Task: estimate the result of a mean-field microkinetic model on r2SCAN+rVV10//rev-vdW-DF2 (worse than guessing on published processes) for thermal ALD of ZrAl3 on Al-terminated D023-ZrAl3(110) from ZrCpCl3, then Al(N(CH3)2)3, then H2 (doses: 10 Pa for 2 s then 100 Pa for 10 s then 100 Pa for 10 s, with 5 s purges) (remark: this model missed its lab check; the model has no sink for the precursor's carbon, so any that stays limits growth; saturation is unsure, as dense layers rebuild the surface; no growth of ZrAl3, with solid ZrC favoured; that may be false, as this functional puts deposition too far uphill).
Answer: net Al gain per ALD cycle at a substrate temperature of 200 °C -0.0064 atoms/nm² and net Zr gain per ALD cycle at a substrate temperature of 200 °C 0.00 atoms/nm²

Q: What does a mean-field microkinetic model on RPBE//rev-vdW-DF2 (worse than guessing on published processes) give for thermal ALD of CuAl on Al/Cu-terminated η2-CuAl(001) (axes b < c < a) from Cu(dmap)2, then Al(CH3CH(CH2)CH3)3 (doses: 10 Pa for 2 s then 100 Pa for 10 s, with 5 s purges, dmap: 1-dimethylamino-2-propoxide) (remark: this model missed its lab check; growth from the precursor alone may be false; the precursor already loosens a ligand as it lands; the model has no sink for the precursor's carbon, so any that stays limits growth; saturation is unsure, as dense layers rebuild the surface; unlimited, CVD-like growth from an endless supply of gas, off the film's composition, with solid C favoured)?
A: The net Al gain per ALD cycle at a substrate temperature of 300 °C is 0.00 atoms/nm², the net Cu gain per ALD cycle at a substrate temperature of 300 °C is 82 atoms/nm², the net Al gain per ALD cycle at a substrate temperature of 400 °C is 0.00 atoms/nm² and the net Cu gain per ALD cycle at a substrate temperature of 400 °C is 3600 atoms/nm².

Task: estimate the result of a mean-field microkinetic model on RPBE//rev-vdW-DF2 (worse than guessing on published processes) for thermal atomic layer deposition of Ni2Al3 from sequential pulses of Ni(acac)2 and AlH(CH3)2 on the Al-terminated Ni2Al3(10-11) surface (doses: 10 Pa for 2 s then 100 Pa for 10 s, with 5 s purges, acac: acetylacetonate) (remark: this model missed its lab check; the precursor already loosens a ligand as it lands; the model has no sink for the precursor's carbon, so any that stays limits growth; growth, off the film's composition, with solid Al2O3 favoured; the co-reactant alone keeps depositing its own metal).
Answer: net Al gain per ALD cycle at a substrate temperature of 100 °C 1.2 atoms/nm² and net Ni gain per ALD cycle at a substrate temperature of 100 °C 0.19 atoms/nm²

Q: What does a mean-field microkinetic model on rev-vdW-DF2 (worse than guessing on published processes) give for RhH(PF3)4/AlI3/H2 thermal ALD of RhAl (dosed in that order) on Al/Rh-terminated RhAl(110) (doses: 10 Pa for 2 s then 100 Pa for 10 s then 100 Pa for 10 s, with 5 s purges) (remark: this model missed its lab check; growth from the precursor alone may be false; no growth of RhAl, with solid AlF3 favoured; that may be false, as this functional puts deposition too far uphill)?
A: The net Al gain per ALD cycle at a substrate temperature of 100 °C is 0.00 atoms/nm² and the net Rh gain per ALD cycle at a substrate temperature of 100 °C is 0.00 atoms/nm².

Task: estimate the result of a mean-field microkinetic model on RPBE//rev-vdW-DF2 (worse than guessing on published processes) for thermal ALD of CuAl2 on Al/Cu-terminated θ-CuAl2(101) from Cu(acac)2, then Al(CH3)3 (doses: 10 Pa for 2 s then 100 Pa for 10 s, with 5 s purges, acac: acetylacetonate) (remark: this model missed its lab check; growth from the precursor alone may be false; the precursor already loosens a ligand as it lands; the model has no sink for the precursor's carbon, so any that stays limits growth; saturation is unsure, as dense layers rebuild the surface; no growth of CuAl2, with solid C favoured; that may be false, as this functional puts deposition too far uphill; a gap in growth may be false, as a full layer can jam in the model).
Answer: net Al gain per ALD cycle at a substrate temperature of 100 °C 0.00 atoms/nm², net Cu gain per ALD cycle at a substrate temperature of 100 °C 0.012 atoms/nm², net Al gain per ALD cycle at a substrate temperature of 200 °C 0.00 atoms/nm² and net Cu gain per ALD cycle at a substrate temperature of 200 °C 0.00 atoms/nm²